| Formula | Space group | Case | Theory | Remark | ¹³C isotropic hyperfine parameter a_iso [MHz] | ¹³C anisotropic hyperfine parameter b (A∥ = a + 2b) [MHz] |
|---|---|---|---|---|---|---|
| C (carbon) | Fd-3m | point defect Ru(C), charge +1, spin 1/2, about D2d symmetry, nucleus: C with 4 C at 1.54 to 1.56 Å, 2.96 Å from the atom with the most spin, mean of 8 alike | r2SCAN on HSE06 geometries | not a gapped ground state in this method; in a test radical the isotropic part was over 25% off the all-electron value | -1.03 | 0.32 |